{"formula": "Rb8Bi2Se (rubidium bismuth selenide)", "sg": "Immm", "xc": "r²SCAN+rVV10", "valence-band separation Ev1 − Ev2 [eV]": 0.00}
{"formula": "stannite Cu2CdGeSe4", "sg": "I-42m", "xc": "r2SCAN", "valence-band separation Ev1 − Ev2 [eV]": 0.00}